DFT results

formula	symmetry	system	method	remark	result
InAlP2	P-4m2	+3% biaxial strain in the (001) plane	vdW-DF2	-	elastic strain energy 12.68 meV atom⁻¹; average in-plane stress (σ_xx + σ_yy)/2 (tensile > 0) 2.681 GPa
Ge4Sn2S4TeSe	Cm, no. 8	(001) in-plane biaxial strain of -1.5%	PET-MAD-S 1.6 (machine-learned potential)	doubtful: it relaxed to a cell whose proportions differ from the given one's by over 8%	elastic strain energy 1.985 meV atom⁻¹; average in-plane stress (σ_xx + σ_yy)/2 (tensile > 0) -0.909 GPa
Zn4SSe3	P3m1	-1.5% biaxial strain in the (0001) plane	GGA-PBEsol	-	elastic strain energy 4.228 meV atom⁻¹; average in-plane stress (σ_xx + σ_yy)/2 (tensile > 0) -2.134 GPa
TaRu5Si4	P4/mmm	-1.5% biaxial strain in the (110) plane	HSE06 hybrid DFT	doubtful	elastic strain energy 6.525 meV atom⁻¹